At the r²SCAN level, orthorhombic HfTe5 (hafnium telluride) (Cmcm) shows a transmittance of daylight through a film 10 nm thick of 43 %, a plasmonic quality −ε1/ε2 at 633 nm of 0.00, a reflectance at 633 nm of 47 %, a contrast of the reflectance between polarisations at 633 nm of 32 points, a mean ε2 of the transitions between bands from 800 to 2500 nm of 33.5 and a mean absorption of a small sphere in water from 700 to 1350 nm of 3.7 μm² per μm³.

At the r2SCAN+rVV10 level, chalcopyrite CdSnAs2 (I-42d) shows a transmittance of daylight through a film 10 nm thick of 36 %, a plasmonic quality −ε1/ε2 at 633 nm of 0.00, a reflectance at 633 nm of 43 %, a contrast of the reflectance between polarisations at 633 nm of 1 points and a redness a* less yellowness b* of -0.7.

According to r²SCAN, tetragonal CaNi2Ge2 (calcium nickel germanide) (I4/mmm) has a transmittance of daylight through a film 10 nm thick of 45 %, a plasmonic quality −ε1/ε2 at 633 nm of 0.19, a reflectance at 633 nm of 44 %, a contrast of the reflectance between polarisations at 633 nm of 9 points, a mean ε2 of the transitions between bands from 800 to 2500 nm of 21.2 and a mean absorption of a small sphere in water from 700 to 1350 nm of 8.7 μm² per μm³.

According to r²SCAN, orthorhombic CaUPt2Ge2 (calcium uranium platinum germanide) (Imm2) has a transmittance of daylight through a film 10 nm thick of 23 %, a plasmonic quality −ε1/ε2 at 633 nm of 0.00, a reflectance at 633 nm of 54 %, a contrast of the reflectance between polarisations at 633 nm of 5 points and a redness a* less yellowness b* of -4.6.

According to r²SCAN, rhombohedral MnCo3Si4 (manganese cobalt silicide) (R3) has a transmittance of daylight through a film 10 nm thick of 25.3 %, a plasmonic quality −ε1/ε2 at 555 nm of 0.00, a reflectance at 555 nm of 45 % and a contrast of the reflectance between polarisations at 555 nm of 2 points.

According to r²SCAN, monoclinic Sc6Se5S (C2/m) has a transmittance of daylight through a film 10 nm thick of 61 %, a plasmonic quality −ε1/ε2 at 633 nm of 0.65, a reflectance at 633 nm of 55 %, a contrast of the reflectance between polarisations at 633 nm of 5 points, a mean ε2 of the transitions between bands from 800 to 2500 nm of 39.9 and a mean absorption of a small sphere in water from 700 to 1350 nm of 6.7 μm² per μm³.

At the r2SCAN+rVV10 level, tetragonal Ga2BiSb (gallium bismuth antimonide) (I-42d) shows a transmittance of daylight through a film 10 nm thick of 32 %, a plasmonic quality −ε1/ε2 at 633 nm of 0.00, a reflectance at 633 nm of 46 %, a contrast of the reflectance between polarisations at 633 nm of 2 points and a redness a* less yellowness b* of 3.7.

According to r2SCAN+rVV10, cubic In4Bi3As (indium bismuth arsenide) (P-43m) has a transmittance of daylight through a film 10 nm thick of 35 %, a plasmonic quality −ε1/ε2 at 532 nm of 0.00, a reflectance at 532 nm of 39 % and a contrast of the reflectance between polarisations at 532 nm of 0 points.

At the r²SCAN level, monoclinic LiNiO2 (lithium nickel oxide) (C2/m) shows a transmittance of daylight through a film 10 nm thick of 60 %, a plasmonic quality −ε1/ε2 at 633 nm of 0.00, a reflectance at 633 nm of 26 %, a contrast of the reflectance between polarisations at 633 nm of 13 points, a mean ε2 of the transitions between bands from 800 to 2500 nm of 3.1 and a mean absorption of a small sphere in water from 700 to 1350 nm of 3.4 μm² per μm³.

According to r2SCAN+D4, Bi4GeSe4 (P-3m1) has a transmittance of daylight through a film 10 nm thick of 13 %, a width of the hyperbolic range of photon energy of 0.00 eV, a chroma C* of 5, a lightness L* of 80, a redness a* of 0.00 and a yellowness b* of -5.

At the r²SCAN level, cubic Er2V2O7 (erbium vanadium oxide) (Fd-3m) shows a transmittance of daylight through a film 10 nm thick of 78 %, a plasmonic quality −ε1/ε2 at 633 nm of 0.00, a reflectance at 633 nm of 21 %, a contrast of the reflectance between polarisations at 633 nm of 0 points, a mean ε2 of the transitions between bands from 800 to 2500 nm of 2.2 and a mean absorption of a small sphere in water from 700 to 1350 nm of 1.5 μm² per μm³.

At the r²SCAN level, orthorhombic Pr2Cu5Al5 intermetallic (Pmmm) shows a transmittance of daylight through a film 10 nm thick of 20.3 %, a reflectance at 555 nm of 53 % and a contrast of the reflectance between polarisations at 555 nm of 8 points.